DFT results

[r2SCAN+U] monoclinic Zn2MnTa2O8 [C2/c], at T = 300 K: κ_L along a in a single 100 nm grain = 2.0 W/m-K, b-axis κ_ph within one 100 nm crystallite = 2.7 W/m-K, phonon thermal conductivity in the c direction inside one 100 nm grain = 3.8 W/m-K
[r2SCAN meta-GGA] tetragonal strontium thiogallate (SrGa2S4) [I422], at T = 300 K: κ_L along a in a single 100 nm grain = 1.4 W/m-K, b-axis κ_ph within one 100 nm crystallite = 1.4 W/m-K, phonon thermal conductivity in the c direction inside one 100 nm grain = 5.4 W/m-K
[r2SCAN meta-GGA] hexagonal La3UO6Cl3 [P6_3/m], at T = 600 K: κ_L along a in a single 100 nm grain = 0.72 W/m-K, b-axis κ_ph within one 100 nm crystallite = 0.72 W/m-K, phonon thermal conductivity in the c direction inside one 100 nm grain = 1.6 W/m-K
[r2SCAN+U] Sr3Mn2FeO9 [P-3m1], at 300 K (remark: metallic, and in good metals electrons carry most of the heat; the lattice part leaves out scattering by electrons, so may be too high): κ_L along a in a single 100 nm grain = 4.8 W/m-K, b-axis κ_ph within one 100 nm crystallite = 4.8 W/m-K, phonon thermal conductivity in the c direction inside one 100 nm grain = 4.3 W/m-K
[r2SCAN meta-GGA] monoclinic Ba2Cd(BO3)2 [C2/m], at T = 300 K: κ_L along a in a single 100 nm grain = 1.9 W/m-K, b-axis κ_ph within one 100 nm crystallite = 2.1 W/m-K, phonon thermal conductivity in the c direction inside one 100 nm grain = 1.6 W/m-K
[r2SCAN meta-GGA] Ba2LaRuO6 [C2/m], at 300 K: κ_L along a in a single 100 nm grain = 1.6 W/m-K, b-axis κ_ph within one 100 nm crystallite = 1.5 W/m-K, phonon thermal conductivity in the c direction inside one 100 nm grain = 1.6 W/m-K
[r2SCAN meta-GGA] Ca2B2O5 [P21/c], at 600 K: κ_L along a in a single 100 nm grain = 2.2 W/m-K, b-axis κ_ph within one 100 nm crystallite = 1.8 W/m-K, phonon thermal conductivity in the c direction inside one 100 nm grain = 1.8 W/m-K
[r2SCAN meta-GGA] monoclinic La2MgPdO6 [P2_1/c], at T = 600 K: κ_L along a in a single 100 nm grain = 2.0 W/m-K, b-axis κ_ph within one 100 nm crystallite = 1.9 W/m-K, phonon thermal conductivity in the c direction inside one 100 nm grain = 2.0 W/m-K
[r2SCAN meta-GGA] NiAs-type magnesium selenide [P6_3/mmc], at T = 300 K: κ_L along a in a single 100 nm grain = 3.5 W/m-K, b-axis κ_ph within one 100 nm crystallite = 3.5 W/m-K, phonon thermal conductivity in the c direction inside one 100 nm grain = 4.8 W/m-K
[r2SCAN meta-GGA] danburite (CaSi2B2O8), at T = 300 K: κ_L along a in a single 100 nm grain = 4.6 W/m-K, b-axis κ_ph within one 100 nm crystallite = 5.1 W/m-K, phonon thermal conductivity in the c direction inside one 100 nm grain = 4.5 W/m-K
[r2SCAN meta-GGA] LiAg3Ir2O6 [C2/m], at 300 K: κ_L along a in a single 100 nm grain = 2.9 W/m-K, b-axis κ_ph within one 100 nm crystallite = 2.4 W/m-K, phonon thermal conductivity in the c direction inside one 100 nm grain = 4.2 W/m-K
[r2SCAN+U] monoclinic SrLaFeSnO6 [Pc], at T = 600 K: κ_L along a in a single 100 nm grain = 1.9 W/m-K, b-axis κ_ph within one 100 nm crystallite = 1.8 W/m-K, phonon thermal conductivity in the c direction inside one 100 nm grain = 2.0 W/m-K
[r2SCAN meta-GGA] tetragonal Hf5Si4 [P4_12_12], at T = 300 K (remark: metallic, and in good metals electrons carry most of the heat; the lattice part leaves out scattering by electrons, so may be too high): κ_L along a in a single 100 nm grain = 4.3 W/m-K, b-axis κ_ph within one 100 nm crystallite = 4.3 W/m-K, phonon thermal conductivity in the c direction inside one 100 nm grain = 3.6 W/m-K
[r2SCAN meta-GGA] monoclinic Li4SeO5 [C2/c], at T = 300 K: κ_L along a in a single 100 nm grain = 7.5 W/m-K, b-axis κ_ph within one 100 nm crystallite = 4.1 W/m-K, phonon thermal conductivity in the c direction inside one 100 nm grain = 5.0 W/m-K
[r2SCAN+U] rhombohedral Ba4YMn3O12 [R-3m], at T = 600 K: κ_L along a in a single 100 nm grain = 1.1 W/m-K, b-axis κ_ph within one 100 nm crystallite = 1.1 W/m-K, phonon thermal conductivity in the c direction inside one 100 nm grain = 1.3 W/m-K
[r2SCAN meta-GGA] rhombohedral Cu2ZnO4 [R3m], at T = 300 K: κ_L along a in a single 100 nm grain = 8.7 W/m-K, b-axis κ_ph within one 100 nm crystallite = 8.7 W/m-K, phonon thermal conductivity in the c direction inside one 100 nm grain = 7.9 W/m-K